At the DFT-HSE06 level, a Hf atom occupying an Y lattice site (Hf_{Y}) in YLaSeS [R3m, No. 160] (1 in every 7 substituted) shows a density of states within about 0.4 eV of the Fermi energy of 0.361 states/eV per atom. At the r2SCAN+SOC level, the (110) surface of Tl4InBr5 [I4/m] (22.0 Å film) shows an ionization potential of 5.21 eV. According to DFT-HSE06, a neutral O interstitial in Fr2CuF6 [Fm-3m] (36-atom cell) (remark: doubtful: the cells may differ in a second way, such as a distortion that only some of them made, so their differences needn't come from the stated change) has a density of states within about 0.4 eV of the Fermi energy of 0.282 states/eV per atom. According to DFT-PBEsol, the (001) surface of Sc5ZrRu6 [Immm] (13.5 Å film) has a density of states within about 0.2 eV of the Fermi energy of 0.697 states/eV per atom. According to DFT-r2SCAN, ZnCo₂Si [Fm3̄m, No. 225] has a Fermi-surface average of vF of 2.697 10⁵ m/s. According to DFT (LDA), a Zr atom occupying a Hf lattice site (Zr_{Hf}) (next to 6 Au and 4 Rh) in Au₃RhHf₂ [P4mm, No. 99] (1 in every 8 substituted) has a density of states within about 0.4 eV of the Fermi energy of 0.464 states/eV per atom. At the HSEsol+SOC level, Zr3Rh2AuAl3 [P-62m] shows a density of states within about 0.4 eV of the Fermi energy of 0.261 states/eV per atom. At the r2SCAN+SOC level, Sc substituting for Y (site 2 of 3) in LaY5N6 [C2/m] (1 in 20) shows a ΔE_sub of 0.20 eV. At the DFT-r2SCAN level, a Cu atom occupying a Cd lattice site (Cu_{Cd}) (next to 4 Se) in ordered Cd₀.₈Hg₀.₂S₀.₆Se₀.₄ [Cm, No. 8] (1 in every 12 substituted) shows an a of 7.275 Å, a b of 4.202 Å, a cell length c of 17.42 Å, a mean dopant-site bond length (CN = 4) of 2.408 Å and a volumetric strain based on volume per atom of -2.299 %. According to r2SCAN+rVV10, Al₃Mn₈Hf [P3m1, No. 156] (remark: doubtful) has a density of states within about 0.4 eV of the Fermi energy of 0.794 states/eV per atom, a degree of spin polarisation around EF of -36.85 % and a highest spin moment of any atom of 3.269 Bohr magnetons. According to DFT-r2SCAN, BiSnCuTe₃(100) [P2₁/m, No. 11] (film thickness 9.0 Å) (remark: doubtful) has a vacuum work function of 4.28 eV. At the PET-OMat-S (machine-learned potential) level, TaNb2W8 [C2/m] shows a V/N of 16.7 Å^3/atom.